formula & space group & system & functional & remark & result \\
\hline
Na₄CoO₄ & No. 19 & - & r²SCAN & - & maximum local magnetic moment 2.93 μB; net magnetization 0.00 T; lowest energy among non-FM spin configurations, referenced to FM -4 meV per magnetic atom \\
SrFe₂Se₄ & No. 87 & - & r²SCAN & - & average volume per atom 26 Å³/atom \\
titanium monohydride & No. 225 & - & r²SCAN & - & density 4.46 g/cc; decomposition energy (negative if stable) 57 meV atom⁻¹; cohesive energy 3.87 eV atom⁻¹; total DOS at the Fermi energy 0.78 per eV per atom \\
Yb₂NiCu & No. 38 & - & PBEsol, Reuss's bound at 300 K & - & PBEsol Reuss bulk modulus K_R at 300 K 57 GPa \\
HfIr₂B₂ & No. 9 & - & r²SCAN & - & bulk elastic modulus 277 GPa \\
copper chromium diselenide & No. 186 & - & r²SCAN & the magnetic order is undecided & maximum local magnetic moment 2.95 μB; net magnetization 0.46 T; lowest energy among non-FM spin configurations, referenced to FM 1 meV per magnetic atom \\
Y2PtSi3 & Fmmm & - & r²SCAN & - & E_f -1.1 eV atom⁻¹ \\
NaGaSe₂ & No. 122 & - & PBE & - & calculated min. direct gap 1.74 eV \\
AlSiSe & No. 166 & - & HSE06 & - & calculated min. direct gap 2.35 eV \\
HfW₃O₈ & No. 6 & treated as non-magnetic & r²SCAN & - & E_f -2.5 eV atom⁻¹ \\
Rb₂SrSn₄ & No. 186 & treated as non-magnetic & PBE & - & E_f -0.3 eV atom⁻¹ \\
GaAlP₂ & No. 115 & - & r²SCANh & - & E_f -0.7 eV atom⁻¹ \\